Simulation summary

formula	symmetry	case	functional	remark	result
4H-SiC	P63mc	interstitial Ta, net spin 0 μB at charge +3 and 1 μB at charge +2	HSE06 hybrid DFT	such energies were too low in their lab check	photon energy of vertical emission on electron capture at charge +3, if radiative 1.58 eV; vertical photoionization energy for electron emission from charge state +2 2.45 eV; vertical luminescence energy for valence-band hole capture, initial defect charge +2 0.69 eV; vertical excitation energy from the VBM to the defect level, initial charge state +3 1.56 eV
monoclinic hafnia	No. 14	P_O, O site with Hf coordination number 3 and average bond distance 2.08 Å, supercell moment 1 μB for charge +2, 0 μB for charge +1, metastable atomic arrangement for charge +1	r2SCAN meta-GGA	it has rearranged away from the named sites; one charge is never the lowest (negative U); such energies were too low in their lab check	photon energy of vertical emission on electron capture at charge +2, if radiative 1.72 eV; vertical photoionization energy for electron emission from charge state +1 3.56 eV
monoclinic ZrO2	P21/c	interstitial F, net spin 1 μB at charge 0 and 0 μB at charge -1, in a metastable form at charge -1	r2SCAN meta-GGA	such energies were too low in their lab check	photon energy of vertical emission on electron capture at charge 0, if radiative 1.50 eV
beta-silicon nitride	-	V_N, N site in a shell of 3 Si, mean radius 1.73 Å, charge states +3 and +2 with net moments of 0 μB and 1 μB respectively	DD-r²SCAN	one charge is never the lowest (negative U); such values missed their lab check	photon energy of vertical emission on electron capture at charge +3, if radiative 3.37 eV; vertical excitation energy from the VBM to the defect level, initial charge state +3 3.58 eV
zinc-blende GaAs	F-43m	As on Ga's site, net spin 1 μB at charge +1 and 0 μB at charge 0	DD-r²SCAN	this level is far from its measurements; such values missed their lab check	photon energy of vertical emission on electron capture at charge +1, if radiative 0.41 eV; vertical photoionization energy for electron emission from charge state 0 0.65 eV; vertical luminescence energy for valence-band hole capture, initial defect charge 0 0.70 eV; vertical excitation energy from the VBM to the defect level, initial charge state +1 0.94 eV
wurtzite gallium nitride	-	P_N, total spin moment of 1 μB in the +1 charge state and 0 μB in the 0 charge state	HISS	such values missed their lab check	photon energy of vertical emission on electron capture at charge +1, if radiative 3.14 eV; vertical excitation energy from the VBM to the defect level, initial charge state +1 0.92 eV
diamond cubic silicon	No. 227	Nb_Si, total spin moment of 0 μB in the +1 charge state and 1 μB in the 0 charge state	DD-r²SCAN	such values missed their lab check	photon energy of vertical emission on electron capture at charge +1, if radiative 0.48 eV; vertical photoionization energy for electron emission from charge state 0 1.12 eV; vertical excitation energy from the VBM to the defect level, initial charge state +1 0.66 eV
alpha-quartz SiO2	P3221	interstitial Fe, net spin 4 μB at charge +2 and 3 μB at charge +1	HISS	such values missed their lab check	photon energy of vertical emission on electron capture at charge +2, if radiative 3.33 eV; vertical photoionization energy for electron emission from charge state +1 5.67 eV; vertical luminescence energy for valence-band hole capture, initial defect charge +1 3.31 eV; vertical excitation energy from the VBM to the defect level, initial charge state +2 5.65 eV
sinoite (disilicon dinitride oxide)	-	V_N, total spin moment of 0 μB in the +3 charge state and 1 μB in the +2 charge state	DD-r²SCAN	the same atoms are lower as another defect; one charge is never the lowest (negative U); such values missed their lab check	photon energy of vertical emission on electron capture at charge +3, if radiative 3.56 eV; vertical excitation energy from the VBM to the defect level, initial charge state +3 4.49 eV
β-Ga2O3	C2/m	As on O's site, on the O site with 4 Ga neighbours at a mean 2.01 Å, net spin 1 μB at charge +4 and 0 μB at charge +3	HSE06 hybrid DFT	it has rearranged away from the named sites; one charge is never the lowest (negative U); an unsure charge correction; the host also self-traps holes; such energies were too low in their lab check	vertical luminescence energy for valence-band hole capture, initial defect charge +3 0.20 eV; vertical excitation energy from the VBM to the defect level, initial charge state +4 3.31 eV
cubic gallium phosphide	-	Ru_Ga, total spin moment of 0 μB in the +1 charge state and 1 μB in the 0 charge state	HSE06 hybrid DFT	such energies were too low in their lab check	photon energy of vertical emission on electron capture at charge +1, if radiative 1.22 eV; vertical photoionization energy for electron emission from charge state 0 1.63 eV; vertical luminescence energy for valence-band hole capture, initial defect charge 0 0.63 eV; vertical excitation energy from the VBM to the defect level, initial charge state +1 1.04 eV
IGZO	No. 10	W_In, ordered-cation cell, In site, coordination number 6 (O), d_avg = 2.19 Å, M = 0 μB (q = +3), M = 1 μB (q = +2)	DD-r²SCAN	such values missed their lab check	photon energy of vertical emission on electron capture at charge +3, if radiative 0.34 eV; vertical photoionization energy for electron emission from charge state +2 2.77 eV; vertical luminescence energy for valence-band hole capture, initial defect charge +2 1.32 eV; vertical excitation energy from the VBM to the defect level, initial charge state +3 3.75 eV
diamond-cubic Ge	Fd-3m	vacancy of Ge next to interstitial H, net spin 0 μB at charge -1 and 1 μB at charge -2	DD-r²SCAN	the spin is unsure; depends on the cell's size; such values missed their lab check	photon energy of vertical emission on electron capture at charge -1, if radiative 0.31 eV; vertical photoionization energy for electron emission from charge state -2 0.37 eV; vertical luminescence energy for valence-band hole capture, initial defect charge -2 0.34 eV; vertical excitation energy from the VBM to the defect level, initial charge state -1 0.39 eV
zinc-blende Si₀.₅Ge₀.₅	No. 216	V_Si-Fᵢ, ordered alloy, total magnetic moment 1 μB for q = 0 and 2 μB for q = -1	HSE06 hybrid DFT	the same atoms are lower as another defect; the spin is unsure; such energies were too low in their lab check	photon energy of vertical emission on electron capture at charge 0, if radiative 0.32 eV; vertical photoionization energy for electron emission from charge state -1 0.61 eV; vertical luminescence energy for valence-band hole capture, initial defect charge -1 0.48 eV; vertical excitation energy from the VBM to the defect level, initial charge state 0 0.77 eV